Computed values

Crystal  System  Functional  Bader charge on a single Ge atom at 4.5 Å from the defect centre [e]  Average partial charge from Bader analysis of 2 germanium atoms 5.0 Å away from the defect center [e]
diamond-cubic Ge  O interstitial, experimental lattice constants, q = 0  DFT (r2SCAN)  0.01  -0.01